Relaxed structures from a DFT study of Ge on Al's site next to La on Al's site in Al2O3 (R-3c)

They can include metastable forms and reference structures, such as a clean host or a free molecule. Learned potentials proposed many of the starting structures, and made any amorphous part.

A periodic cell (Al74GeLaO114, charge +1), relaxed in DD-r2SCAN (32.2% exact exchange):
190
Lattice="4.7188 10.8976 -4.2966 7.0782 -9.5354 -4.2966 -11.797 -1.3622 -4.2966" pbc="T T T"
O -0.729 -1.482 -11.836
O 1.637 0.115 -11.796
O -0.886 1.359 -11.789
Al -0.005 -0.035 -10.994
Al -0.018 -2.753 -10.524
Al -2.356 1.372 -10.504
Al 2.359 1.362 -10.523
O -1.637 -5.343 -9.66
O -3.806 -4.097 -9.68
O 0.906 -4.103 -9.675
O 3.078 -2.852 -9.665
O -1.647 -2.849 -9.675
O -3.996 -1.26 -9.673
O 0.69 -1.282 -9.723
O 5.454 -1.258 -9.669
O -1.458 -0.009 -9.669
O 5.483 1.238 -9.723
O -3.977 1.252 -9.65
O -1.65 2.846 -9.665
O -3.812 4.091 -9.659
O 0.904 4.129 -9.723
O -1.648 5.353 -9.675
O 3.234 0.028 -9.554
O 0.766 1.271 -9.554
O 3.076 2.787 -9.554
Al -4.718 -5.452 -8.842
Al -0.007 -5.454 -8.827
Al 2.3 -1.462 -8.831
Al -2.395 -1.395 -8.836
Al 7.124 -1.377 -8.836
Al -4.709 2.722 -8.817
Al 4.834 2.723 -8.831
Al -0.057 2.825 -8.831
Al -2.361 6.819 -8.827
Al -2.365 -4.089 -8.362
Al -0.12 -0.065 -8.385
Al 4.834 -0.072 -8.385
Al 9.442 -0.004 -8.362
Al 2.363 4.222 -8.385
Al -4.72 -8.171 -8.344
Al 2.363 -4.155 -8.347
Al -4.715 0.007 -8.349
Al -2.421 4.116 -8.347
Al -4.721 8.171 -8.344
O -0.919 -9.537 -7.499
O -3.079 -8.287 -7.499
O -5.441 -6.693 -7.527
O -0.74 -6.724 -7.493
O 1.434 -5.491 -7.519
O -3.279 -5.439 -7.539
O -5.446 -4.192 -7.522
O -0.733 -4.218 -7.517
O 4.004 -4.206 -7.513
O 1.649 -2.765 -7.485
O -3.114 -2.627 -7.531
O 6.354 -2.617 -7.52
O -5.643 -1.355 -7.511
O -0.983 -1.415 -7.531
O 8.55 -1.383 -7.531
O 3.781 -1.339 -7.493
O 1.387 -0.51 -7.529
O -3.085 -0.108 -7.52
O 6.434 -0.144 -7.531
O -5.451 1.473 -7.51
O -0.692 1.481 -7.493
O 4.466 1.456 -7.529
O 8.738 1.474 -7.517
O -3.285 2.721 -7.513
O 6.288 2.811 -7.485
O 1.224 3.14 -7.529
O 3.987 3.944 -7.493
O -5.439 3.976 -7.508
O -0.86 4.04 -7.485
O 8.756 3.987 -7.519
O -7.804 5.553 -7.522
O -3.114 5.59 -7.519
O 1.625 5.644 -7.531
O -5.64 6.807 -7.527
O -0.928 6.83 -7.517
O -3.094 8.088 -7.493
La 2.359 1.362 -7.301
Al -7.069 -6.799 -6.677
Al -2.387 -6.79 -6.697
Al 2.364 -6.826 -6.677
Al -4.729 -2.721 -6.684
Al -0.012 -2.749 -6.688
Al 4.721 -2.73 -6.676
Al 9.439 -2.735 -6.684
Al -7.078 1.377 -6.669
Al -2.366 1.363 -6.676
Al 7.105 1.364 -6.688
Al -4.735 5.451 -6.677
Al -0.016 5.471 -6.688
Al 4.722 5.453 -6.676
Al -2.328 9.549 -6.697
Al 2.392 -9.537 -6.228
Al 0.006 -5.457 -6.207
Al 4.722 -5.452 -6.2
Al -4.735 -5.42 -6.228
Al 2.328 -1.455 -6.169
Al -7.079 -1.375 -6.189
Al -2.376 -1.368 -6.217
Al 7.091 -1.374 -6.217
Al -9.427 2.73 -6.189
Al -4.724 2.722 -6.2
Al 4.814 2.744 -6.169
Al -0.065 2.797 -6.169
Al -2.37 6.809 -6.207
Al 2.362 6.827 -6.217
Al 7.078 6.815 -6.2
O 3.1 -8.061 -5.378
O 0.93 -6.806 -5.368
O 5.64 -6.815 -5.36
O 3.089 -5.556 -5.362
O 7.809 -5.571 -5.373
O -1.638 -5.545 -5.373
O -8.716 -3.968 -5.36
O -4.003 -3.961 -5.378
O 0.713 -3.994 -5.353
O 5.445 -3.981 -5.369
O 3.282 -2.75 -5.351
O -6.169 -2.723 -5.363
O -1.453 -2.721 -5.376
O -8.715 -1.468 -5.364
O -4.005 -1.467 -5.384
O 5.45 -1.482 -5.375
O -6.37 0.108 -5.373
O -1.65 0.107 -5.375
O -8.529 1.359 -5.364
O -3.811 1.361 -5.369
O -6.363 2.609 -5.36
O -1.664 2.618 -5.351
O -3.997 4.189 -5.362
O 5.458 4.218 -5.351
O -1.456 5.465 -5.353
O 3.277 5.461 -5.375
O 0.729 6.704 -5.376
O 5.443 6.706 -5.369
O 3.091 8.288 -5.384
O 0.93 9.533 -5.378
O 0.703 -1.502 -5.337
O 3.086 0.034 -5.293
O 0.845 1.396 -5.293
O 5.667 1.36 -5.337
O 3.146 2.656 -5.293
O 0.707 4.227 -5.337
Al 4.726 -8.177 -4.53
Al 2.352 -4.095 -4.521
Al -2.37 -4.04 -4.539
Al -9.438 0 -4.537
Al -4.722 0 -4.545
Al -0.046 -0.017 -4.525
Al 4.755 -0.031 -4.525
Al -2.363 4.097 -4.521
Al 2.367 4.134 -4.525
Al 4.72 8.176 -4.545
Al 2.416 -6.773 -4.051
Al -4.719 -2.719 -4.065
Al 0.004 -2.733 -4.052
Ge 2.359 1.362 -4.146
Al -0.009 5.449 -4.052
Al 4.718 -2.738 -4.049
Al -7.076 1.361 -4.048
Al -2.371 1.369 -4.049
Al 4.73 5.455 -4.049
O 1.639 -5.327 -3.216
O -0.911 -4.086 -3.223
O 3.803 -4.089 -3.212
O -3.078 -2.802 -3.234
O 1.641 -2.828 -3.214
O -5.431 -1.253 -3.242
O 4.011 -1.261 -3.198
O -0.712 -1.247 -3.214
O -3.267 0.001 -3.226
O 1.462 0.015 -3.23
O -5.436 1.247 -3.23
O -0.738 1.243 -3.198
O 3.974 1.259 -3.23
O -3.084 2.837 -3.212
O 1.64 2.812 -3.23
O -0.911 4.078 -3.214
O 3.804 4.104 -3.198
O 1.635 5.326 -3.214
Al -2.352 -1.356 -2.387
Al 2.372 -1.37 -2.372
Al -0.014 2.717 -2.372
Al -0.011 0.006 -1.893
O 0.919 -1.349 -1.077
O -1.633 -0.108 -1.066
O 0.727 1.47 -1.067

A periodic cell (Al74GeLaO114, charge -1), relaxed in DD-r2SCAN (32.2% exact exchange):
190
Lattice="4.7188 10.8976 -4.2966 7.0782 -9.5354 -4.2966 -11.797 -1.3622 -4.2966" pbc="T T T"
O -0.72 -1.462 -11.814
O 1.63 0.119 -11.834
O -0.905 1.368 -11.836
Al 0.001 0.009 -10.976
Al 0.016 -2.709 -10.499
Al -2.342 1.37 -10.496
Al 2.348 1.365 -10.513
O -1.634 -5.324 -9.652
O 0.891 -4.076 -9.656
O -1.621 -2.822 -9.661
O 3.081 -2.833 -9.672
O 0.729 -1.253 -9.677
O -3.981 -1.246 -9.681
O 5.43 -1.236 -9.674
O -1.447 -0.018 -9.695
O 3.274 0.003 -9.69
O 0.715 1.247 -9.681
O -3.977 1.255 -9.671
O 5.44 1.253 -9.679
O -1.628 2.842 -9.668
O 3.105 2.831 -9.706
O -3.799 4.079 -9.665
O 0.92 4.069 -9.672
O -1.649 5.352 -9.684
O -3.8 -4.061 -9.638
Al -0.01 -5.454 -8.83
Al -4.725 -5.43 -8.816
Al -2.353 -1.359 -8.833
Al 2.367 -1.363 -8.842
Al 7.069 -1.284 -8.832
Al -4.709 2.718 -8.83
Al 4.72 2.721 -8.839
Al -2.36 6.811 -8.833
Al 0.004 2.716 -8.738
Al 2.311 -4.077 -8.352
Al -4.717 -0.006 -8.359
Al 0.007 -0.002 -8.357
Al 4.716 -0.007 -8.367
Al 9.45 0.02 -8.354
Al -2.344 4.094 -8.355
Al 2.366 4.065 -8.363
Al -4.717 -8.158 -8.348
Al -2.358 -4.097 -8.346
Al -4.73 8.174 -8.345
O 1.683 -0.159 -7.579
O -0.803 1.425 -7.587
O 1.523 2.659 -7.597
O 4.019 3.989 -7.55
O -0.716 4.064 -7.572
O 1.653 5.585 -7.554
O -0.926 -9.538 -7.543
O -3.082 -8.286 -7.544
O -5.447 -6.705 -7.513
O -0.734 -6.712 -7.535
O -3.275 -5.453 -7.512
O 1.427 -5.457 -7.518
O -5.445 -4.218 -7.519
O -0.726 -4.211 -7.515
O 3.959 -4.182 -7.511
O -3.058 -2.629 -7.513
O 1.628 -2.631 -7.517
O 6.356 -2.58 -7.514
O -5.537 -1.435 -7.544
O -0.906 -1.371 -7.516
O 3.822 -1.39 -7.548
O 8.529 -1.307 -7.501
O -3.092 -0.135 -7.531
O 6.354 -0.092 -7.527
O -5.422 1.487 -7.527
O 4.031 1.467 -7.541
O 8.726 1.489 -7.529
O -3.295 2.731 -7.539
O 6.175 2.725 -7.524
O -5.439 3.985 -7.511
O 8.726 3.979 -7.523
O -7.775 5.583 -7.506
O -3.085 5.563 -7.516
O -5.622 6.814 -7.498
O -0.93 6.839 -7.534
O -3.09 8.07 -7.53
Al -7.071 -6.817 -6.672
Al -2.366 -6.821 -6.683
Al 2.328 -6.81 -6.662
Al -4.689 -2.764 -6.686
Al -0.005 -2.753 -6.68
Al 4.723 -2.718 -6.68
Al 9.467 -2.644 -6.656
Al -2.414 1.344 -6.73
Al 2.425 1.3 -6.694
Al -7.052 1.375 -6.677
Al 7.092 1.374 -6.684
Al 4.725 5.445 -6.68
Al -4.721 5.453 -6.676
Al 0.013 5.518 -6.729
Al -2.37 9.542 -6.691
Al 2.347 -9.513 -6.207
Al -4.721 -5.477 -6.195
Al -0.013 -5.47 -6.209
Al 4.683 -5.449 -6.203
Al -7.037 -1.378 -6.21
Al -2.362 -1.375 -6.212
Al 2.361 -1.375 -6.206
Al 7.095 -1.356 -6.207
Al -4.719 2.719 -6.201
Al 4.719 2.731 -6.219
Al -9.487 2.794 -6.228
Al -2.36 6.818 -6.21
Al 2.353 6.829 -6.199
Al 7.085 6.775 -6.204
La 0.056 2.699 -5.599
O 1.058 0.834 -5.481
O 3.05 2.703 -5.479
O 3.079 -8.059 -5.36
O 0.913 -6.821 -5.376
O 5.628 -6.804 -5.388
O -1.639 -5.57 -5.383
O 3.07 -5.56 -5.354
O -8.713 -3.998 -5.364
O -4.001 -3.993 -5.376
O 0.716 -4.038 -5.359
O 5.442 -3.991 -5.386
O -1.459 -2.752 -5.381
O -6.158 -2.733 -5.372
O 3.276 -2.742 -5.367
O 0.716 -1.614 -5.37
O -8.721 -1.479 -5.407
O -3.992 -1.494 -5.362
O 5.476 -1.506 -5.371
O 3.252 0.032 -5.431
O -1.654 0.119 -5.381
O -3.915 1.282 -5.391
O -8.553 1.366 -5.436
O 5.671 1.369 -5.391
O -6.366 2.611 -5.374
O -2.073 2.631 -5.352
O -4.065 4.228 -5.357
O 5.452 4.195 -5.37
O 0.951 4.631 -5.372
O -1.438 5.451 -5.38
O 3.343 5.514 -5.363
O 5.471 6.707 -5.354
O 0.697 6.877 -5.407
O 3.079 8.3 -5.36
O 0.918 9.587 -5.368
O 7.775 -5.535 -5.337
O -6.371 0.097 -5.328
Al -9.438 0.002 -4.569
Al 4.72 -8.167 -4.533
Al -2.365 -4.102 -4.539
Al 2.354 -4.102 -4.526
Al -0.031 -0.185 -4.525
Al -4.755 -0.037 -4.527
Al 4.812 -0.026 -4.546
Al -2.461 4.163 -4.503
Al 2.46 4.174 -4.514
Al 4.714 8.163 -4.515
Al -0.001 -2.788 -4.053
Al -4.717 -2.723 -4.068
Al 4.715 -2.738 -4.058
Al -7.084 1.356 -4.063
Al -2.462 1.365 -4.064
Al 4.754 5.476 -4.057
Al 0.063 5.564 -4.053
Al 2.364 -6.819 -4.05
Ge 2.406 1.216 -3.83
O -0.702 1.3 -3.339
O 1.425 3.204 -3.284
O -0.951 4.105 -3.302
O 1.644 -5.367 -3.207
O -0.914 -4.098 -3.215
O 3.811 -4.102 -3.223
O 1.637 -2.91 -3.206
O -3.09 -2.832 -3.235
O -5.447 -1.259 -3.22
O -0.815 -1.312 -3.242
O 4.006 -1.274 -3.213
O 1.297 -0.33 -3.186
O -3.298 0.002 -3.216
O 4.318 1.21 -3.213
O -5.461 1.252 -3.204
O -3.131 2.842 -3.168
O 3.817 4.103 -3.231
O 1.678 5.513 -3.184
Al 2.374 -1.459 -2.354
Al -2.399 -1.369 -2.384
Al -0.034 2.768 -2.362
Al 0.006 -0.058 -1.901
O -1.628 -0.09 -1.097
O 0.725 1.473 -1.138
O 0.907 -1.396 -1.019

A periodic cell (Al74GeLaO114, charge +2, net moment 1 μB), relaxed in r2SCAN:
190
Lattice="4.7594 10.9914 -4.332 7.1392 -9.6175 -4.332 -11.8986 -1.3739 -4.332" pbc="T T T"
O -0.731 -1.491 -11.906
O 1.652 0.114 -11.934
O -0.9 1.377 -11.94
Al -0.003 0 -11.082
Al 0.019 -2.741 -10.578
Al -2.382 1.375 -10.59
Al 2.381 1.374 -10.578
O 3.109 -2.858 -9.756
O -4.011 -1.265 -9.769
O 5.48 -1.259 -9.759
O -1.45 0.005 -9.76
O 3.298 0.003 -9.751
O -4.021 1.262 -9.751
O 0.733 1.266 -9.754
O -1.652 2.858 -9.759
O 3.11 2.856 -9.753
O -1.64 -5.363 -9.745
O -3.828 -4.115 -9.747
O 0.924 -4.12 -9.739
O -1.636 -2.853 -9.748
O 0.741 -1.248 -9.745
O 5.473 1.267 -9.744
O -3.833 4.111 -9.74
O 0.928 4.107 -9.747
O -1.653 5.382 -9.739
Al -4.775 -5.463 -8.884
Al 0.015 -5.488 -8.893
Al -2.37 -1.372 -8.914
Al 2.393 -1.383 -8.925
Al 7.133 -1.361 -8.917
Al -4.741 2.741 -8.901
Al -0.018 2.743 -8.932
Al 4.763 2.767 -8.927
Al -2.378 6.863 -8.901
Al -4.765 -8.206 -8.385
Al -2.374 -4.121 -8.409
Al 2.369 -4.114 -8.421
Al -4.731 -0.011 -8.427
Al -0.016 0.007 -8.438
Al 4.762 -0.013 -8.437
Al 9.524 0.005 -8.426
Al -2.377 4.129 -8.424
Al 2.394 4.134 -8.44
Al -4.785 8.219 -8.405
O -0.926 -9.617 -7.599
O -3.104 -8.36 -7.601
O -5.496 -6.751 -7.558
O -0.736 -6.777 -7.612
O -3.3 -5.493 -7.576
O 1.456 -5.498 -7.583
O -5.494 -4.242 -7.578
O -0.724 -4.244 -7.585
O 4.002 -4.215 -7.572
O -3.081 -2.645 -7.582
O 1.645 -2.623 -7.591
O 6.401 -2.622 -7.593
O -5.574 -1.45 -7.609
O -0.915 -1.369 -7.592
O 3.831 -1.378 -7.595
O 8.595 -1.36 -7.586
O -7.443 -0.118 -7.565
O -3.094 -0.115 -7.591
O 1.649 -0.092 -7.568
O 6.408 -0.108 -7.593
O -5.421 1.503 -7.575
O -0.739 1.498 -7.605
O 4.016 1.478 -7.565
O 8.8 1.49 -7.587
O 1.471 2.744 -7.572
O 6.211 2.737 -7.59
O -3.279 2.762 -7.575
O -5.485 4.005 -7.569
O -0.72 4.012 -7.596
O 4.044 4.015 -7.603
O 8.793 4.007 -7.581
O -7.865 5.596 -7.577
O -3.111 5.611 -7.582
O 1.652 5.603 -7.594
O -5.684 6.857 -7.562
O -0.932 6.874 -7.586
O -3.122 8.147 -7.605
Al -2.383 1.368 -6.752
Al -0.001 5.51 -6.766
Al 4.758 5.504 -6.754
Al -7.144 -6.872 -6.735
Al -2.376 -6.867 -6.747
Al 2.38 -6.866 -6.733
Al -4.714 -2.787 -6.742
Al -0.01 -2.754 -6.75
Al 4.761 -2.74 -6.745
Al 9.538 -2.681 -6.719
Al -7.017 1.434 -6.701
Ge 2.376 1.377 -6.666
Al 7.153 1.368 -6.749
Al -4.757 5.493 -6.735
Al -2.378 9.615 -6.75
Al 0.005 -5.494 -6.256
Al -2.386 -1.383 -6.268
Al 2.378 -1.422 -6.263
Al 7.148 -1.375 -6.268
Al -4.714 2.767 -6.252
Al -0.052 2.774 -6.278
Al 4.806 2.773 -6.269
Al 7.133 6.82 -6.25
Al -2.386 6.871 -6.263
Al 2.375 6.894 -6.28
Al 2.37 -9.605 -6.246
Al -4.765 -5.509 -6.245
Al 4.707 -5.454 -6.248
Al -7.039 -1.389 -6.243
Al -9.526 2.826 -6.184
O -8.798 -1.439 -5.524
O 3.157 0.078 -5.466
O -8.638 1.333 -5.528
O 0.851 1.354 -5.483
O 3.114 2.723 -5.485
O 0.709 4.263 -5.453
O 3.107 -8.129 -5.406
O 0.921 -6.869 -5.427
O 5.659 -6.85 -5.401
O -1.649 -5.614 -5.429
O 3.094 -5.607 -5.407
O 7.847 -5.579 -5.357
O -8.791 -4.028 -5.41
O -4.03 -4.023 -5.42
O 0.727 -4.019 -5.418
O 5.478 -4.003 -5.407
O -6.206 -2.763 -5.41
O -1.464 -2.76 -5.433
O 3.296 -2.755 -5.404
O -4.021 -1.494 -5.407
O 0.713 -1.513 -5.446
O 5.502 -1.503 -5.433
O -6.376 0.124 -5.365
O -1.673 0.112 -5.433
O -3.828 1.382 -5.41
O 5.711 1.372 -5.44
O -6.4 2.642 -5.413
O -1.658 2.649 -5.407
O -4.031 4.243 -5.408
O 5.494 4.233 -5.401
O -1.472 5.502 -5.422
O 3.317 5.535 -5.443
O 5.491 6.746 -5.405
O 0.719 6.774 -5.436
O 3.098 8.358 -5.411
O 0.914 9.627 -5.419
Al 2.368 4.241 -4.661
Al 4.75 -8.243 -4.565
Al -2.381 -4.126 -4.589
Al 2.367 -4.135 -4.563
Al -0.064 -0.07 -4.622
Al -4.726 -0.002 -4.557
Al 4.849 -0.027 -4.606
Al -2.398 4.135 -4.567
Al 4.743 8.218 -4.558
Al -9.518 -0.011 -4.543
Al 2.383 -6.88 -4.088
Al -0.012 -2.769 -4.096
Al 4.75 -2.756 -4.089
Al -4.765 -2.747 -4.092
Al -7.1 1.359 -4.062
Al -2.379 1.388 -4.096
Al -0.051 5.527 -4.122
Al 4.777 5.491 -4.091
La 2.346 1.433 -3.486
O -0.93 -4.127 -3.262
O -3.128 -2.872 -3.251
O -0.838 -1.305 -3.281
O 4.024 -1.24 -3.267
O -0.682 1.273 -3.273
O 3.801 4.094 -3.266
O 1.641 5.512 -3.322
O 1.652 -5.417 -3.24
O 3.835 -4.127 -3.24
O 1.637 -2.937 -3.238
O -5.484 -1.26 -3.242
O 1.268 -0.39 -3.245
O -3.301 0.017 -3.246
O -5.477 1.268 -3.228
O -3.109 2.865 -3.239
O 1.397 3.336 -3.226
O -0.985 4.177 -3.239
Al 2.392 -1.51 -2.375
Al -2.435 -1.384 -2.411
Al -0.155 2.819 -2.346
Al -0.049 -0.088 -1.914
O 0.78 1.482 -1.208
O -1.662 -0.107 -1.083
O 0.915 -1.41 -1.032

A periodic cell (Al74GeLaO114, charge +1), relaxed in r2SCAN:
190
Lattice="4.7594 10.9914 -4.332 7.1392 -9.6175 -4.332 -11.8986 -1.3739 -4.332" pbc="T T T"
O -0.736 -1.495 -11.933
O 1.652 0.116 -11.893
O -0.894 1.37 -11.886
Al -0.004 -0.036 -11.087
Al -0.018 -2.777 -10.609
Al -2.376 1.383 -10.588
Al 2.379 1.374 -10.607
O -3.839 -4.132 -9.76
O 0.914 -4.139 -9.754
O -1.661 -2.873 -9.754
O -4.03 -1.271 -9.753
O 0.696 -1.292 -9.803
O 5.529 1.249 -9.803
O 0.912 4.164 -9.803
O -1.662 5.399 -9.754
O -1.651 -5.389 -9.739
O 3.104 -2.877 -9.745
O 5.501 -1.269 -9.749
O -1.47 -0.009 -9.749
O -4.011 1.263 -9.729
O -1.664 2.871 -9.745
O -3.844 4.126 -9.738
O 3.262 0.027 -9.634
O 0.772 1.282 -9.634
O 3.104 2.812 -9.634
Al -4.759 -5.498 -8.917
Al -0.007 -5.5 -8.901
Al 2.321 -1.472 -8.907
Al -2.416 -1.407 -8.91
Al 7.185 -1.388 -8.91
Al -4.749 2.745 -8.892
Al 4.873 2.746 -8.907
Al -0.056 2.847 -8.907
Al -2.381 6.877 -8.901
Al -0.12 -0.063 -8.452
Al 4.874 -0.073 -8.452
Al 2.385 4.257 -8.452
Al -4.761 -8.242 -8.41
Al 2.383 -4.19 -8.413
Al -2.385 -4.125 -8.429
Al -4.755 0.008 -8.415
Al 9.523 -0.004 -8.429
Al -2.441 4.152 -8.413
Al -4.761 8.242 -8.41
O -0.927 -9.619 -7.561
O -3.106 -8.359 -7.561
O -5.488 -6.751 -7.589
O -0.746 -6.781 -7.554
O -3.307 -5.486 -7.601
O 1.446 -5.538 -7.58
O -0.739 -4.255 -7.579
O -5.493 -4.229 -7.584
O 4.038 -4.242 -7.574
O -3.14 -2.65 -7.593
O 6.409 -2.64 -7.582
O -5.691 -1.367 -7.573
O -0.99 -1.425 -7.593
O 3.814 -1.353 -7.555
O 8.623 -1.394 -7.593
O 1.402 -0.512 -7.592
O -3.111 -0.109 -7.582
O 6.488 -0.145 -7.593
O -5.497 1.486 -7.572
O -0.699 1.494 -7.555
O 4.501 1.47 -7.592
O 8.813 1.487 -7.579
O -3.313 2.745 -7.574
O 1.235 3.163 -7.592
O -5.486 4.01 -7.57
O 4.023 3.98 -7.555
O 8.832 4.021 -7.58
O -7.871 5.601 -7.584
O -3.14 5.638 -7.58
O 1.64 5.691 -7.593
O -5.689 6.866 -7.589
O -0.936 6.889 -7.579
O -3.12 8.158 -7.554
O 1.662 -2.787 -7.547
O 6.341 2.833 -7.547
O -0.865 4.075 -7.547
La 2.379 1.374 -7.357
Al -2.409 -6.849 -6.755
Al -2.348 9.631 -6.755
Al -7.129 -6.858 -6.734
Al 2.384 -6.885 -6.734
Al -0.013 -2.774 -6.745
Al 4.762 -2.754 -6.733
Al 9.52 -2.758 -6.741
Al -4.769 -2.745 -6.741
Al -7.138 1.391 -6.725
Al -2.386 1.374 -6.733
Al 7.167 1.375 -6.745
Al -4.775 5.498 -6.734
Al -0.016 5.519 -6.745
Al 4.763 5.501 -6.733
Al 2.413 -9.619 -6.277
Al -4.776 -5.466 -6.277
Al 0.006 -5.505 -6.256
Al -2.396 -1.38 -6.266
Al 7.151 -1.385 -6.266
Al -2.391 6.868 -6.256
Al 2.382 6.886 -6.266
Al 4.762 -5.499 -6.248
Al 2.348 -1.468 -6.219
Al -7.139 -1.387 -6.237
Al -4.764 2.746 -6.248
Al -9.508 2.755 -6.237
Al -0.066 2.821 -6.219
Al 4.855 2.767 -6.219
Al 7.14 6.873 -6.248
O 3.126 -8.131 -5.422
O 0.938 -6.865 -5.413
O 5.689 -6.873 -5.404
O -1.653 -5.593 -5.417
O 3.115 -5.604 -5.406
O 7.876 -5.619 -5.417
O -8.791 -4.002 -5.404
O -4.038 -3.995 -5.422
O 0.719 -4.028 -5.397
O 5.491 -4.015 -5.413
O 3.31 -2.774 -5.394
O -6.221 -2.746 -5.407
O -1.465 -2.745 -5.421
O -8.79 -1.48 -5.408
O -4.039 -1.48 -5.428
O 0.709 -1.515 -5.382
O 5.497 -1.496 -5.419
O -6.424 0.11 -5.417
O -1.665 0.108 -5.419
O -8.602 1.371 -5.408
O -3.843 1.373 -5.413
O 5.716 1.372 -5.382
O -6.418 2.631 -5.404
O -1.678 2.641 -5.394
O -4.032 4.225 -5.406
O 0.713 4.264 -5.382
O 5.506 4.254 -5.394
O -1.469 5.513 -5.397
O 3.305 5.508 -5.419
O 0.735 6.762 -5.421
O 5.49 6.763 -5.413
O 3.117 8.359 -5.428
O 0.938 9.616 -5.422
O 3.118 0.031 -5.34
O 0.847 1.406 -5.34
O 3.173 2.684 -5.34
Al 4.766 -8.247 -4.569
Al -2.391 -4.075 -4.578
Al 2.372 -4.131 -4.56
Al -9.519 0 -4.577
Al -4.763 0 -4.585
Al -0.047 -0.018 -4.564
Al 4.798 -0.032 -4.564
Al -2.384 4.132 -4.56
Al 2.387 4.171 -4.564
Al 4.76 8.246 -4.585
Ge 2.379 1.374 -4.179
Al 2.436 -6.833 -4.081
Al 0.004 -2.757 -4.083
Al 4.758 -2.762 -4.08
Al -4.759 -2.742 -4.097
Al -7.137 1.373 -4.078
Al -2.392 1.381 -4.08
Al -0.01 5.495 -4.083
Al 4.771 5.501 -4.08
O -3.105 -2.827 -3.261
O -5.478 -1.264 -3.269
O -3.296 0.001 -3.252
O 1.471 0.008 -3.257
O -5.482 1.258 -3.257
O 4.016 1.27 -3.257
O 1.651 2.843 -3.257
O 1.654 -5.374 -3.242
O -0.919 -4.121 -3.25
O 3.835 -4.125 -3.238
O 1.655 -2.853 -3.24
O -0.719 -1.259 -3.241
O 4.046 -1.272 -3.223
O -0.745 1.253 -3.223
O -3.111 2.862 -3.238
O -0.92 4.114 -3.24
O 3.837 4.14 -3.223
O 1.649 5.373 -3.241
Al -2.373 -1.368 -2.409
Al 2.393 -1.384 -2.393
Al -0.016 2.74 -2.393
Al -0.012 0.006 -1.905
O 0.927 -1.361 -1.085
O -1.648 -0.109 -1.075
O 0.733 1.482 -1.076
